DFT results

| compound | symmetry | system | functional | result |
|---|---|---|---|---|
| BaReN3 | Cmcm, no. 63 | - | MS-PBEl | density of states within about 0.2 eV of the Fermi level 0.332 states/eV per atom |
| SrMg2Sn2 | I4/mmm, no. 139 | - | GGA-PBEsol | density of states within about 0.2 eV of the Fermi level 0.390 states/eV per atom; shear modulus (Hill average) 15.67 GPa; Young's modulus (Hill average) 41.74 GPa; elastic constant C11 69.94 GPa; elastic constant C12 20.38 GPa; elastic constant C13 30.03 GPa |
| ZrNbMn2 | P4/mmm, no. 123 | - | GGA-PBEsol | density of states within about 0.2 eV of the Fermi level 0.817 states/eV per atom; mean Fermi velocity 3.656 10⁵ m/s; spin polarisation near the Fermi level -18.68 %; shear modulus (Hill average) 74.26 GPa; Young's modulus (Hill average) 197.8 GPa; elastic constant C11 370.4 GPa |
| B1 zirconium(III) nitride | - | -0.8% biaxial strain in the (110) plane | LDA | density of states within about 0.2 eV of the Fermi level 0.315 states/eV per atom; mean Fermi velocity 10.54 10⁵ m/s; energy relative to the unstrained cell 2.437 meV/atom; mean in-plane stress, positive in tension -4.275 GPa |